[r2SCAN] LaAl (Cmcm), r2SCAN-optimized geometry, lattice parameters a > b > c: ballistic conductance per unit area across the (111) plane = 0.233 ×10¹⁵ S/m²
[r2SCAN] ReCoB (Pnma), r2SCAN-relaxed structure, b < a < c: ballistic conductance per unit area across the (111) plane = 0.651 ×10¹⁵ S/m²
[HSE06] TiIrSi (Pnma), r2SCAN-relaxed structure, b < a < c: ballistic conductance per unit area across the (001) plane = 0.435 ×10¹⁵ S/m², ballistic conductance per unit area across the (100) plane = 0.337 ×10¹⁵ S/m², ballistic conductance per unit area across the (010) plane = 0.452 ×10¹⁵ S/m², ballistic conductance per unit area across the (110) plane = 0.404 ×10¹⁵ S/m², ballistic conductance per unit area across the (101) plane = 0.408 ×10¹⁵ S/m², ballistic conductance per unit area across the (011) plane = 0.444 ×10¹⁵ S/m²
[LAK] Heusler MgNi2Sn (remark: not checked against measurements): ballistic conductance per unit area across the (001) plane = 0.892 ×10¹⁵ S/m², ballistic conductance per unit area across the (110) plane = 0.909 ×10¹⁵ S/m², ballistic conductance per unit area across the (111) plane = 0.934 ×10¹⁵ S/m², ⟨G/A⟩ in the ballistic limit, averaged over all plane normals = 0.910 ×10¹⁵ S/m²